{"compound": "scheelite-type yttrium chromate(V)", "system": "(001) in-plane biaxial strain of +2%", "method": "PW91", "net spin moment [Bohr magnetons per atom]": 0.17}
{"compound": "Fe2Co3Ni3", "space_group": "P-4m2", "system": "+1.5% shear strain between [110] and [001]", "method": "PBEsol", "net spin moment [Bohr magnetons per atom]": 1.47}
{"compound": "PdPtFe2", "space_group": "Pmmm, #47", "method": "optB88-vdW", "net spin moment [Bohr magnetons per atom]": 1.66}
{"compound": "orthorhombic manganese phosphide", "space_group": "Pnma, #62", "system": "ε_[010] = +1.5%, uniaxial", "experiment": "unstrained MnP (Pnma): saturation moment per atom 0.645 μB (0 K)", "method": "PBE", "net spin moment [Bohr magnetons per atom]": 0.71}